{"compound": "YZn", "space_group": "Cmcm", "method": "r2SCAN meta-GGA", "spectral extent of optical hyperbolicity [eV]": 0.00, "mean imaginary part of the interband dielectric function from 800 to 2500 nm": 31}
{"compound": "CsCuPSe3", "space_group": "P21/c", "method": "r²SCAN+rVV10", "CBM effective mass [mₑ]": 0.70}
{"compound": "V5Cr4Ir", "space_group": "P4/mmm", "method": "r2SCAN meta-GGA", "plasma frequency ωp [eV]": 4.05, "root-mean-square Fermi velocity [×10⁵ m/s]": 3.67, "λ × ρ0 [×10⁻¹⁶ Ω m²]": 12.7, "minimum plasma frequency [eV]": 2.94, "largest principal plasma frequency [eV]": 4.50, "figure of merit ρλ along the optimal transport axis [×10⁻¹⁶ Ω m²]": 10.4}
{"compound": "RbNa2Ag3Sb2", "space_group": "R-3m", "method": "HSE06 hybrid DFT", "calculated smallest direct gap [eV]": 0.98, "calculated electronic band gap Eg with SOC included [eV]": 0.80, "calculated lowest direct bandgap including spin-orbit interaction [eV]": 0.80}
{"compound": "LaPdBr", "space_group": "P-3m1", "method": "r²SCAN+rVV10", "DOS effective mass md* of the conduction band [mₑ]": 11, "conduction-band effective DOS at 300 K [cm⁻³]": 8.9e+20, "energy difference between the first and second conduction bands [eV]": 0.05, "effective mass of holes [mₑ]": 2.0, "mh* (DOS) [mₑ]": 8.4, "valence-band effective DOS at 300 K [cm⁻³]": 6.1e+20}
{"compound": "SrIrGa4", "space_group": "Pmma", "method": "r2SCAN meta-GGA", "unscreened Drude plasma energy [eV]": 3.83, "smallest eigenvalue of the unscreened plasma frequency tensor [eV]": 3.16, "energy of the lowest plasmon mode [eV]": 14.04, "solar absorptance of an opaque sample [%]": 46, "T_vis of a 10 nm film [%]": 16, "spectral extent of optical hyperbolicity [eV]": 0.00}
{"compound": "Zr5IrZn4", "space_group": "P4/mmm", "method": "r2SCAN meta-GGA", "L* value": 80, "CIELAB a*": -2, "color parameter b*": 5, "metric chroma C*ab": 5}
{"compound": "C8H6N2O4", "space_group": "C2221", "method": "r²SCAN+rVV10", "CBM effective mass [mₑ]": 9.50}
{"compound": "SrMg2Br6", "space_group": "P-31m", "method": "r²SCAN+rVV10", "CBM effective mass [mₑ]": 0.31}
{"compound": "L21 Rh2HfIn", "method": "r2SCAN meta-GGA", "ε2^inter(3 eV)": 15, "ε2^inter(5 eV)": 14}
{"compound": "LaPtAuIn2", "space_group": "P4/nmm", "method": "r2SCAN meta-GGA", "average net Bader charge per La atom [e]": 1.65, "average net Bader charge per Pt atom [e]": -1.55, "average net Bader charge per Au atom [e]": -0.89, "average net Bader charge per In atom [e]": 0.39}
{"compound": "Sc4PbC2S", "space_group": "P-6m2", "method": "r2SCAN meta-GGA", "electron occupation of the 2p subshell per carbon atom": 3.5, "occupied C 2p band centre relative to EF [eV]": -2.15, "electron occupation of the 3p subshell per sulfur atom": 4.8, "occupied S 3p band centre relative to EF [eV]": -4.25}